Computed values

| Crystal | Symmetry | System | Functional | Remark | Isotropic hyperfine constant a of yttrium-89 [MHz] | ⁸⁹Y uniaxial hyperfine constant (A∥ − a_iso)/2 [MHz] |
|---|---|---|---|---|---|---|
| cubic Y2O3 | Ia-3 | N on O's site next to N on O's site, charge -1, spin 1/2, about C2 symmetry, nucleus: Y with 5 O at 2.24 to 2.37 Å and 1 N at 2.28 Å, 2.28 Å from the atom with the most spin, mean of 2 alike | HSE06 hybrid DFT | this charge is never the stable one; the isotropic part lacks core polarization | 4.03 | -0.30 |